Computed values

[EAM (force field)] B2 AlNi, (110) face, 10.2 Å thin film: γ_surf = 1.89 J/m2
[revPBE+D3(BJ)] L12 Mg₃Sn, (111) face, 12.8 Å thin film (remark: doubtful: it includes the strain energy of another functional's geometry): γ_surf = 0.92 J/m2
[PW91] keatite (silica), (001) face, 4.6 Å thin film (remark: doubtful: it includes the strain energy of another functional's geometry): γ_surf = 1.33 J/m2; vs measured: SiO2 (amorphous): mean surface energy 0.26 J/m² (296 K, total surface energy (enthalpy), heat of solution)
[SevenNet-0 (machine-learned potential)] LaCoSi in #129, (100) face, 4.1 Å thin film: γ_surf = 1.10 J/m2
[r2SCAN+D4] Bi2O2Se in I4/mmm, (101) surface, 7.4 Å film (remark: doubtful: it includes the strain energy of another functional's geometry): γ_surf = 0.60 J/m2
[DFT (r2SCAN)] HgZnSSe in R3m, (11-20) surface, 8.1 Å film (remark: doubtful: it includes the strain energy of another functional's geometry): γ_surf = 0.30 J/m2
[DFT (LDA)] MgLa₂TiO₆ in #14, (010) face, 11.3 Å thin film (remark: doubtful: it includes the strain energy of another functional's geometry): γ_surf = 1.41 J/m2
[DFT (LDA)] MnCu₂ in #164, (0001) face, 18.7 Å thin film (remark: doubtful): γ_surf = 2.08 J/m2